Computed values

crystal	space group	system	theory	mean separation of the defect's boron atom from 3 neighbouring nitrogen atoms [Å]
wurtzite GaN	P63mc	B on Ga's site next to P on N's site, charge 0, Cs symmetry	PBEsol at r²SCAN's lattice	1.635